First-principles data

According to r2SCAN meta-GGA, substitutional Ga on the Si site in Al3FeTi3Si2 in P31m, no. 157 (substituted fraction x = 1/6) has a unit cell dimension a of 6.392 Å, a lattice constant c of 3.746 Å, an average distance from the dopant site to its 9 nearest neighbors of 2.657 Å and a relative change in volume per atom of 0.591 %. At the SOGGA11 level, a neutral vacant In site (site 4 of 5) in ordered In0.875Ga0.125Te in C2, no. 5 (32 atoms per supercell) shows a theoretical energy separation between the highest filled and lowest empty states of 0.000 eV. According to DFT (PBEsol), a (110) slab of PbAuHo in F-43m, no. 216 (4.8 Å thick film) has a magnetic moment per atom of 1.21 μB/atom. At the HSE06 hybrid DFT level, substitutional Sn on the Ta site (site 1 of 2) in TaTiC in R3m, no. 160 (substituted fraction x = 1/8) shows a substitution energy of 2.95 eV. At the DFT (PBEsol) level, Cr3Si4 in I4/mmm (remark: without LO-TO splitting) shows a highest phonon wavenumber at q = 0 (without LO–TO splitting) of 475 1/cm. According to HISS, GaLa3O in C2/m, no. 12 has an electronic density of states near the Fermi level (within about 0.4 eV) of 0.625 states/eV per atom. At the HSE06 hybrid DFT level, Ga4Ir2Sr3 in C2/m, no. 12 (remark: doubtful: it includes the strain energy of another functional's geometry) shows a heat of formation of -0.50 eV atom⁻¹. At the r2SCAN meta-GGA level, Rh3Co in P63/mmc shows a unit cell dimension a of 5.335 Å and a lattice constant c of 4.293 Å. At the DFT (PBEsol) level, a (11-20) slab of CaBSi in P-6m2, no. 187 (8.8 Å thick film) (remark: doubtful) shows an electronic density of states near the Fermi level (within about 0.2 eV) of 0.387 states/eV per atom. At the DFT (PBEsol) level, a (110) slab of L21 GaCo2Ta (8.3 Å thick film) shows an electronic density of states near the Fermi level (within about 0.2 eV) of 0.849 states/eV per atom, a DOS spin polarization near E_F of 3.41 % and a maximum atom-resolved spin moment of 0.247 Bohr magnetons. According to DFT (PBEsol), Al2Cu3Au in I4_1/amd, no. 141 has an elastic tensor component C33 of 222.0 GPa, an elastic tensor component C44 of 84.53 GPa and a Poisson's ratio ν_H in the Hill approximation of 0.323. According to SevenNet-0 (machine-learned potential), MoWCr2N4 in P-6m2, no. 187 (remark: without LO-TO splitting) has a highest phonon wavenumber at q = 0 (without LO–TO splitting) of 544 1/cm.